| crystal | space group | method | result |
|---|---|---|---|
| BaGe2 | P6/mmm | GGA-PBEsol | near-Fermi-level density of states (DOS, window half-width ≈ 0.2 eV) 0.463 states/eV per atom; Voigt–Reuss–Hill shear modulus 14.64 GPa; Young's modulus E in the Hill approximation 39.47 GPa; elastic tensor component C11 61.22 GPa; elastic tensor component C12 52.96 GPa; elastic tensor component C13 23.72 GPa |
| ordered SrIn1.5Ga0.5O4 | R-3m | DD-r2SCANH | calculated VBM–CBM gap 4.41 eV |
| MgSnPAs | I212121 | r2SCAN meta-GGA | orientationally averaged effective hole mass (harmonic average) 0.268 m_e |
| BaYCuTe2Se | Cmc21 | GGA-PBEsol | orientationally averaged effective hole mass (harmonic average) 0.331 m_e |